Simulation summary

Q: What does HSE06 give for CaZnOTe (P6₃mc, No. 186)?
A: The crystal density is 4.785 g/cm^3, the mean distance to the closest neighbouring atom is 2.201 Å, the cell parameter a is 4.039 Å, the unit-cell edge length c is 12.23 Å and the mean distance between the tellurium site and the 3 closest atoms is 2.614 Å.

Q: What does r2SCAN give for Ba2MgCu (R3m)?
A: The crystal density is 3.558 g/cm^3, the mean distance to the closest neighbouring atom is 3.149 Å, the cell parameter a is 4.754 Å, the unit-cell edge length c is 25.93 Å and the mean distance between the magnesium site and the 3 closest atoms is 2.745 Å.

Q: What does r2SCAN give for PtZnAu₂ (I4/mmm, No. 139)?
A: The crystal density is 16.84 g/cm^3, the mean distance to the closest neighbouring atom is 2.743 Å, the cell parameter a is 4.016 Å, the unit-cell edge length c is 16.00 Å, the average distance from Au to its 12 nearest neighbors is 2.871 Å and the average distance from Zn to its 12 nearest neighbors is 2.844 Å.

Q: What does r2SCAN give for AgF2H (P63/mmc)?
A: The crystal density is 4.363 g/cm^3, the mean distance to the closest neighbouring atom is 1.466 Å and the mean distance between the silver site and the 6 closest atoms is 2.460 Å.

Q: What does r2SCAN give for HgS (mercury sulfide) (R3m, No. 160)?
A: The crystal density is 7.413 g/cm^3, the mean distance to the closest neighbouring atom is 2.565 Å, the cell parameter a is 4.194 Å, the unit-cell edge length c is 51.31 Å and the mean distance between the mercury site and the 4 closest atoms is 2.568 Å.
Experimentally, HgS (phase not stated) has a density of 7.73 g/cm³.

Q: What does r2SCAN give for LaNi₃Si (P4mm, No. 99)?
A: The crystal density is 7.251 g/cm^3, the mean distance to the closest neighbouring atom is 2.426 Å, the cell parameter a is 4.044 Å, the unit-cell edge length c is 4.804 Å and the d_avg (Ni site to first-shell neighbours) is 2.286 Å.

Task: estimate the r2SCAN result for Hf₃SnS₈ (P2, No. 3).
Answer: crystal density 5.707 g/cm^3, mean distance to the closest neighbouring atom 2.515 Å, cell parameter a 5.763 Å, lattice constant b 7.216 Å, unit-cell edge length c 6.372 Å and β angle of the conventional unit cell 90.45 deg

Task: estimate the r2SCAN result for GaAl₂BSb₄ (P3m1, No. 156).
Answer: crystal density 4.872 g/cm^3, mean distance to the closest neighbouring atom 2.523 Å, cell parameter a 4.186 Å, unit-cell edge length c 13.96 Å and d_avg (Sb site to first-shell neighbours) 2.579 Å